First-principles data

When the initial uptake of Mo(CO)6 with no inhibitor on pristine Mo(110) against AlN(0001) whose top-layer Al atoms carry NH2 (75%) or NH3 (25%) (precursor pressure at the surface 10 Pa) is calculated with transition-state theory on r²SCAN+rVV10 (no better than guessing on published processes) (remark: this method missed its lab check on sticking probabilities; first steps on ideal surfaces, not a film's selectivity; this approach missed its lab check on selectivity; uptake on Mo(110) may be too high), the log10 of the uptake rate on Mo(110) over that on AlN (150 °C) is 15.9, the log10 of the uptake rate on Mo(110) over that on AlN (250 °C) is 13.6 and the log10 of the uptake rate on Mo(110) over that on AlN (350 °C) is 11.9.